Simulation summary

Q: What does DFT (r2SCAN) give for SrAu2S4O16 (C2/c)?
A: The C11 is 74.1 GPa, the C12 is 22.1 GPa, the C13 is 7.8 GPa, the C22 is 57.2 GPa, the C23 is 23.5 GPa and the C33 is 31.0 GPa.